DFT results

crystal & case & method & remark & result \\
\hline
α-cristobalite SiO2(101) surface with a single-silanol density of 4.9 nm⁻² & reaction O-WF5* + N2H4 → O-WF4(NHNH2)* + HF (co-reactant's ligand exchange; following O-H* + WF6 → O-WF5* + HF; the grafted W is bonded to one O of the surface), A = 1.63 nm² per surface cell & rev-vdW-DF2//r2SCAN+rVV10 & r2SCAN+rVV10 missed its lab check on barriers; a higher saddle may lie on the way; a lower path may exist & Ea (relative to the adsorbed state) 1.35 eV; ΔETS with reactants at infinite separation as reference 0.42 eV; reverse activation energy from the adsorbed products 0.32 eV \\
Ge(111), with one H on each top Ge atom & etch step (*Ge)SiH2F + HF(g) → *GeH + SiH2F2(g) (HF breaking the last Si-Ge back bond), 1.25 nm² cell & RPBE//r2SCAN+rVV10 & r2SCAN+rVV10 missed its lab check on barriers & forward barrier from the adsorbed state 1.41 eV; saddle-point energy relative to the separated-reactant asymptote 1.36 eV; reverse activation energy relative to the adsorbed products 2.50 eV \\
otherwise H-passivated Si(110) surface & reaction CH3* + H* → CH4(g) (recombinative desorption) at two top atoms that face each other across a trough (Si-CH3 and Si-H), A = 1.25 nm² per surface cell & HSE06-D3(BJ)//r2SCAN+rVV10 & r2SCAN+rVV10 missed its lab check on barriers & activation barrier from the start of the path 2.97 eV; reverse activation energy from the adsorbed products 1.05 eV \\